First-principles data

* HfO2(-111) (monoclinic, hydroxylated, terminal OH 2.3/nm², bridging OH 2.3/nm²), MoO2Cl2 adsorbed on a full inhibitor layer of (dimethylamino)trimethylsilane (bound by SiMe3(NMe2) + H* → SiC3H9* + C2H7N; 3.1 per nm²), less one molecule per cell,, in-plane cell area 1.31 nm², pressure of the gas 10 Pa: transition-state theory on ωB97M-V//r2SCAN+rVV10 (remark: not checked against measurements; the reference layer relaxed to a lower form; with estimated vibrations) log10 of the equilibrium fractional coverage by the intact molecule at 400 °C, ignoring reactions 0.0
* amorphous SiO2 with 4.1 OH/nm², tris(tert-butoxy)(hydroxy)silane adsorbed on a full inhibitor layer of (dimethylamino)trimethylsilane (bound by SiMe3(NMe2) + H* → SiC3H9* + C2H7N; 2.8 per nm²), in-plane cell area 1.45 nm², pressure of the gas 10 Pa: transition-state theory on optB88-vdW//r2SCAN+rVV10 (remark: not checked against measurements; one patch of a glass that a learned potential made; the slab has a lower form; with estimated vibrations) log10 of the equilibrium fractional coverage by the intact molecule at 250 °C, ignoring reactions -6.5
* bare Cu(100), HfCl4 adsorbed on a full inhibitor layer of butanethiol (bound by BuSH → C4H9S* + ½ H2; 5.9 per nm²), 1.01 nm² cell, gas at 10 Pa: transition-state theory on rev-vdW-DF2//r2SCAN+rVV10 (remark: not checked against measurements; with estimated vibrations) log10 of the equilibrium fractional coverage by the intact molecule at 250 °C, ignoring reactions -10.7
* TiN(111) + 1 ML O (next-layer N sites) + 1/3 ML H (on O), tetrakis(dimethylamido)hafnium adsorbed on a full inhibitor layer of 3-hexyne (bound by hexyne + H* → C6H11*; 3.1 per nm²), less one molecule per cell,, in-plane cell area 1.62 nm², pressure of the gas 10 Pa: transition-state theory on r2SCAN+rVV10 (remark: not checked against measurements; with estimated vibrations) log10 of the equilibrium fractional coverage by the intact molecule at 250 °C, ignoring reactions -10.2